Simulation summary

PBEsol predicts that the (110) surface of Ru2Ni2Cu [I4/mmm] (3.7 Å film) has a work function φ of 5.06 eV.
r2SCAN gives the (010) surface of TaNbW6 [Imm2] (11.2 Å film) a work function φ of 4.76 eV.